Crystal  Symmetry  System  Method  Remark  Result  experiment
tetragonal titanium(III) nitride (TiN)  I4/mmm  under 10 GPa pressure  DFT (PBE)  -  density of states N(E) averaged over approximately E_F ± 0.4 eV 0.386 states/eV per atom  -
Ba2TiSnO6  Pmm2  -0.5% biaxial strain in the (010) plane  DFT (PBEsol)  -  lattice parameter a 4.034 Å; b 8.094 Å; unit-cell edge length c 4.082 Å; volumetric mass density 6.693 g/cm3; mean nearest-neighbor separation 2.132 Å; min. Sn–1NN distance 2.017 Å  -
trigonal Pb3S2Se  P-3m1  +0.75% uniaxial strain parallel to [11-20]  MACE-MPA-0 (machine-learned potential)  -  E_strained − E_unstrained 0.237 meV per atom; σ_uniaxial (tensile > 0) 0.360 GPa  -
hcp zinc metal  P6_3/mmc  +1% uniaxial strain parallel to [0001]  PET-OMat-S (machine-learned potential)  doubtful: it relaxed to a cell whose proportions differ from the given one's by over 8%  E_strained − E_unstrained 0.054 meV per atom; σ_uniaxial (tensile > 0) 0.127 GPa  -
rhombohedral KLiTa2O6  R3  (0001) plane strained biaxially by +0.75%  HSE06 hybrid DFT  -  calculated minimum direct band gap 4.224 eV  -
Sc2O2Se  I4/mmm  -  PBE0  -  calculated electronic band gap 2.62 eV  -
monoclinic Ti4Nb2C3N3  Pm  (001) plane strained biaxially by -0.8%  DFT (PBEsol)  -  atomic volume 9.9 Å³ per atom  -
CoNiGe2  Pmn21  -  r2SCAN meta-GGA  -  density of states N(E) averaged over approximately E_F ± 0.2 eV 0.344 states/eV per atom  -
YNbO4  P-4m2  -  TPSS  doubtful  hole conductivity effective mass (directional harmonic mean) 1.380 m_0  -
Si7C  P-43m  -4.5% biaxial strain in the (001) plane  CHGNet 0.3.0 (machine-learned potential)  -  atomic volume 16.7 Å³ per atom  -
thortveitite-type In2Ge2O7  C2/m  at 2.5 GPa  PBEsol+D3(BJ)  -  calculated electronic band gap 1.85 eV  In2Ge2O7 (C2/m) at ambient pressure: band gap 4.43 eV
rhombohedral ordered Mg0.4Zn0.6O  R3m  -  DFT (PBE)  -  hole conductivity effective mass (directional harmonic mean) 0.830 m_0  -